Calculated properties

the reaction Al(C2H5)3Cl* + RhCl2* → Al(C2H5)2Cl* + Rh(C2H5)Cl2* on Al/Rh-terminated RhAl(110) by optB88-vdW//rev-vdW-DF2 (remark: the same calculation in rev-vdW-DF2 missed its lab check; the saddle is only one stage's, and another may be higher; DFT didn't follow the whole path) → activation energy relative to the separately adsorbed reactants 0.75 eV
reaction AlH(CH$_3$)$_2$Cl* + TaCl$_4$* → Ta(CH$_3$)Cl$_4$* + AlH(CH$_3$)Cl* on the Al-terminated Al$_3$Ta(110) surface by rev-vdW-DF2 (remark: this method missed its lab check; the program warned about an electronic state; the saddle is only one stage's, and another may be higher; the barrier may be too low, as DFT didn't follow the whole path; DFT didn't follow the whole path) → activation energy relative to the separately adsorbed reactants 2.08 eV
the reaction cyclo[C(C(C)(CH3))CHCHC(CH2)CHCH]* + O* → cyclo[C(C(C)(CH2))CHCHC(CH2)CHCH]* + OH* on Ru(0001) by r2SCAN+rVV10//rev-vdW-DF2 (remark: the same calculation in rev-vdW-DF2 missed its lab check; the barrier may be too low, as DFT didn't follow the whole path) → activation energy relative to the separately adsorbed reactants 1.68 eV
H$_2$O* + Cl* -> HCl* + OH* on Mo (321) by RPBE//rev-vdW-DF2 (remark: the top lies below the separated reactants or products) → activation energy relative to the separately adsorbed reactants 1.09 eV
CH$_2$CHC* + O* -> CHCHC* + OH* on Rh (111) by r2SCAN+rVV10//rev-vdW-DF2 (remark: the same calculation in rev-vdW-DF2 missed its lab check; the slab's lower magnetic state isn't used) → activation energy relative to the separately adsorbed reactants 1.41 eV
reaction MoF$_6$* + SiCl$_3$* → MoF$_5$* + SiCl$_3$F* on the Si-terminated Mo$_3$Si(110) surface by optB88-vdW//rev-vdW-DF2 (remark: the same calculation in rev-vdW-DF2 missed its lab check; the saddle is only one stage's, and another may be higher; DFT didn't follow the whole path) → activation energy relative to the separately adsorbed reactants 1.04 eV
the reaction CH3OH* + F* → CH3O* + HF* on W(110) by optB88-vdW//rev-vdW-DF2 (remark: the same calculation in rev-vdW-DF2 missed its lab check; a lower minimum lies just before the saddle) → activation energy relative to the separately adsorbed reactants 0.46 eV
*MoCl$_4$ + *SiCl$_3$ → *MoCl$_3$ + *SiCl$_4$ on Si-terminated tetragonal-phase MoSi$_2$(112) by optB88-vdW//rev-vdW-DF2 (remark: the same calculation in rev-vdW-DF2 missed its lab check; the surface itself rearranges; only an estimate, as no saddle converged) → activation energy relative to the separately adsorbed reactants 1.18 eV